Calculated properties

According to HSE06 on r2SCAN+rVV10 geometries, ZnO (wurtzite), Be content 8.33% of cation sites ((0001) thin film, -2% epitaxial strain, one Zn44Be4O48 SQS supercell, lowest unconstrained path found for ferroelectric switching of 48 f.u.) has a calculated band gap (at the transition state) of 2.76 eV.
According to DD-PBE0 on r2SCAN+rVV10 geometries, TiO2 (anatase, 16 f.u.) with Ti partially replaced by 2 In and 1 Mo (most stable arrangement identified, C2 cell fully relaxed at 0 GPa) (remark: not checked against measurements) has a calculated band gap of 3.55 eV.
At the rev-vdW-DF2 level, a parallel bilayer of CdI2-type ZnBr2 on GaSe in AbbA BcA stacking (atomic planes listed from the bottom, A/B/C for anions, layers strained to share one in-plane unit cell) (remark: not checked against measurements) shows a calculated band gap of 1.82 eV.
At the HSE06 on r2SCAN+rVV10 geometries level, layered hexagonal (held flat) Al0.67Sc0.33N with C on 2.08% of the anion sites and O on 2.08% of the anion sites (stress-free, one quasi-random Al32Sc16CN46O cell) (remark: this method missed its lab check) shows a calculated band gap (counting any defect levels) of 2.36 eV.
At the GGA-PBEsol level, an anatase TiO2/HfO2 (100) superlattice (layers alternately 2 and 2 cation planes thick, unstressed cell, SG P2/c) (remark: not checked against measurements; functionals give different space groups) shows a calculated band gap of 2.79 eV.
According to r²SCAN, tetragonal (P42/nmc) Hf0.5Zr0.5O2 with Gd on 12.5% of the cation sites and compensating vacancies on 3.12% of the O sites (clamped to the polar phase's (001) plane at -2% biaxial strain, in its own lowest orientation, one quasi-random Hf14Zr14Gd4O62 cell) (remark: not checked against measurements; the tetragonal cell is distorted, and is tetragonal only on average; nearer to cubic than to tetragonal; 4f levels left out) has a calculated band gap (counting any defect levels) of 4.34 eV.
According to HSE06 on r2SCAN+rVV10 geometries, anatase TiO2 with 1 Dy for Ti and 1 Ta for Ti in 16 formula units (lowest arrangement found, stress-free, space group P1) (remark: not checked against measurements; 4f levels left out) has a calculated band gap of 3.69 eV.
At the HSE06 on r2SCAN+rVV10 geometries level, the antipolar Pbca phase of Hf0.5Zr0.5O2 (lattice-matched to the polar phase's (101) plane under +1% biaxial strain, own minimum-energy orientation, cation disorder from a single Hf16Zr16O64 SQS) (remark: not checked against measurements) shows a calculated band gap of 5.59 eV.
According to r2SCAN+rVV10, zinc blende AlN with Zn on 25% of the cation sites and Mo on 8.33% of the cation sites (stress-free, one quasi-random Al32Zn12Mo4N48 cell) (remark: the same calculation in HSE06 missed its lab check) has a calculated band gap (counting any defect levels) of 0.65 eV.
At the DFT-LDA level, tetragonal (P42/nmc) ZrO2 with Sr on 3.12% of the cation sites and Nb on 6.25% of the cation sites (stress-free, one quasi-random Zr29Nb2SrO64 cell) (remark: not checked against measurements) shows a calculated band gap (counting any defect levels) of 3.46 eV.
At the DFT-LDA level, Zn-substituted BeO in the layered hexagonal phase, kept flat, with Zn at 16.7% cation-site occupancy (relaxed lattice parameters and positions (zero stress), one Be40Zn8O48 SQS, no configurational averaging) (remark: the same calculation in HSE06 missed its lab check) shows a calculated band gap (counting any defect levels) of 4.41 eV.
At the GGA-PBEsol level, antipolar orthorhombic (Pbca) Hf0.5Zr0.5O2 with Ca on 6.25% of the cation sites and compensating vacancies on 3.12% of the O sites (clamped to the polar phase's (001) plane at 0% biaxial strain, in its own lowest orientation, one quasi-random Hf15Zr15Ca2O62 cell) (remark: not checked against measurements) shows a calculated band gap (counting any defect levels) of 3.69 eV.
According to r²SCAN, tetragonal (P42/nmc) ZrO2 co-doped with 6.25 at.% Ca and 6.25 at.% Mo (cation basis) (relaxed lattice parameters and positions (zero stress), one Zr28Ca2Mo2O64 SQS, no configurational averaging) (remark: not checked against measurements) has a calculated band gap (counting any defect levels) of 2.59 eV.
At the DD-PBE0 on r2SCAN+rVV10 geometries level, perovskite KTaO3:Na (2 Na_K per 8 f.u.) (SG P4/mmm, 1 SQS cell, unstressed) (remark: not checked against measurements; its symmetry isn't settled) shows a calculated band gap of 3.82 eV.
At the DFT-LDA level, layered hexagonal GaN co-doped with 4.17 cat% Li and 4.17 cat% P, held flat (relaxed lattice parameters and positions (zero stress), one Ga44Li2P2N48 SQS, no configurational averaging) (remark: the same calculation in HSE06 missed its lab check) shows a calculated band gap (counting any defect levels) of 1.44 eV.
At the HSE06 on r2SCAN+rVV10 geometries level, a bilayer of H-MoSTe (Te-Mo-S from the bottom) on H-MoSTe (S-Mo-Te from the bottom) in AbA BcB stacking (site order: bottom to top, uppercase = anion) (remark: not checked against measurements) shows a calculated band gap of 1.39 eV.
According to DD-PBE0 on r2SCAN+rVV10 geometries, rock-salt MgO with 1 Ga for Mg and 1 Li for Mg in 16 formula units (lowest arrangement found, stress-free, space group I4/mmm) (remark: not checked against measurements) has a calculated band gap of 7.78 eV.
At the HSE06 on r2SCAN+rVV10 geometries level, a 4-layer stack of GaS in AbbA BccB CaaC AccA stacking (sites lettered from the bottom, anions in capitals) (remark: not checked against measurements) shows a calculated band gap of 2.55 eV.
At the rev-vdW-DF2 with spin-orbit coupling level, a 3-layer stack of α-In2Se3-type Ga2Se3 (fourfold side down) in AbBcA BaAcB AbBcA stacking (site order: bottom to top, uppercase = anion) (remark: not checked against measurements; rough, as the gap is nearly or fully closed; a negative gap means that bands overlap) shows a calculated band gap of -0.07 eV.
At the HSE06 on r2SCAN+rVV10 geometries level, Pca2₁ HfO2 with 6.25% Eu on cation sites, compensated by vacancies on 1.56% of O sites (relaxed lattice parameters and positions (zero stress), one Hf30Eu2O63 SQS, no configurational averaging) (remark: not checked against measurements; 4f levels left out) shows a calculated band gap (counting any defect levels) of 4.91 eV.
According to optB86b-vdW, bilayer MoSSe with the Se–Se interface (S–Mo–Se/Se–Mo–S) and AbA BcB stacking (8 GPa pressure applied perpendicular to the layers, first letter is the lowest site, anion sites in capitals) (remark: not checked against measurements) has a calculated band gap of 0.92 eV.
At the HSE06 on r2SCAN+rVV10 geometries level, layered hexagonal AlN co-doped with 16.7 cat% Mg and 16.7 cat% Hf, held flat (wz (0001) in-plane lattice, ε_∥ = +3%, 1 SQS, Al32Mg8Hf8N48) (remark: this method missed its lab check) shows a calculated band gap (counting any defect levels) of 2.05 eV.
According to HSE06 on r2SCAN+rVV10 geometries, Ruddlesden-Popper Sr5Ti4O13 with 2 Sn for Ti in 2 formula units (lowest arrangement found, stress-free, space group Aea2) (remark: not checked against measurements; its symmetry isn't settled) has a calculated band gap of 3.41 eV.
At the DFT-LDA level, a bilayer of GaSe-type GaInS2 (S-In-Ga-S from the bottom) on GaSe in AbbA BaaB stacking (sites lettered from the bottom, anions in capitals, strained to a common lattice) (remark: not checked against measurements) shows a calculated band gap of 1.21 eV.
At the HSE06 on r2SCAN+rVV10 geometries level, Pca2₁ Hf0.5Zr0.5O2 with 6.25% Mg on cation sites, compensated by vacancies on 3.12% of O sites (0% biaxially strained (001) film, disorder represented by a single Hf15Zr15Mg2O62 SQS, concerted polarization flip along the tetragonal pathway) (remark: the tetragonal structure is distorted) shows a calculated band gap (at the transition state) of 5.63 eV.
According to HSE06 on r2SCAN+rVV10 geometries, Pca2₁ ZrO2 with 12.5% Gd on cation sites, compensated by vacancies on 3.12% of O sites (lattice-matched to the polar phase's (001) plane under +2% biaxial strain, own minimum-energy orientation, cation disorder from a single Zr28Gd4O62 SQS) (remark: not checked against measurements; 4f levels left out) has a calculated band gap (counting any defect levels) of 5.03 eV.
According to HSE06 on r2SCAN+rVV10 geometries, antipolar o-Hf0.5Zr0.5O2 (Pbca) with 3.12% of cation sites occupied by Ga and 3.12% by P (relaxed lattice parameters and positions (zero stress), one Hf15Zr15GaPO64 SQS, no configurational averaging) (remark: not checked against measurements) has a calculated band gap (counting any defect levels) of 5.43 eV.
At the r²SCAN level, ZnS (wurtzite), Mg content 25% of cation sites (relaxed lattice parameters and positions (zero stress), one Zn36Mg12S48 SQS, no configurational averaging) (remark: the same calculation in HSE06 missed its lab check) shows a calculated band gap (counting any defect levels) of 3.05 eV.
At the GGA-PBEsol level, Y-doped antipolar orthorhombic Pbca HfO2 with 12.5% Y on the cation sites and 3.12% charge-compensating O vacancies on the O sites (lattice-matched to the polar phase's (111) plane under +2% biaxial strain, own minimum-energy orientation, cation disorder from a single Hf28Y4O62 SQS) (remark: not checked against measurements) shows a calculated band gap (counting any defect levels) of 4.03 eV.
At the DD-PBE0 on r2SCAN+rVV10 geometries level, an anatase TiO2 supercell of 16 formula units with 1 Ti replaced by Dy and 1 H added interstitially (lowest in energy of the configurations tested, no applied stress, space group Pm) (remark: not checked against measurements; 4f levels left out) shows a calculated band gap of 3.61 eV.
At the rev-vdW-DF2 with spin-orbit coupling level, a bilayer of GaSe-type Ga2SSe (Se-Ga-Ga-S from the bottom) on PtSe2 in AbC AccA stacking (sites lettered from the bottom, anions in capitals, strained to a common lattice) (remark: not checked against measurements) shows a calculated band gap of 1.06 eV.
According to HSE06 on r2SCAN+rVV10 geometries, monoclinic (P21/c) HfO2 with Ca on 6.25% of the cation sites and Nb on 12.5% of the cation sites (stress-free, one quasi-random Hf26Nb4Ca2O64 cell) (remark: not checked against measurements) has a calculated band gap (counting any defect levels) of 4.55 eV.